DFT results

Formula & Symmetry & Case & Theory & Remark & Result \\
\hline
NOTi$_{6}$ & No. 163 & - & DFT-r2SCAN & - & volume per atom 13.6 Å³ per atom \\
HfIn$_{2}$TiZr$_{8}$ & No. 12 & - & TM & doubtful: it includes the strain energy of another functional's geometry & ΔE$_{f}$ -0.14 eV per atom \\
C$_{5}$Ge$_{2}$Si$_{5}$ & No. 156 & Ga incorporated on the Si sublattice (site 3 of 5), 1 out of 20 & DFT (LDA) & - & N(E) within ~0.4 eV of E$_{F}$ 0.112 states/eV per atom \\
BiKO$_{5}$Sr$_{2}$ & No. 71 & - & r2SCAN+D4 & - & ΔE$_{f}$ -2.14 eV per atom \\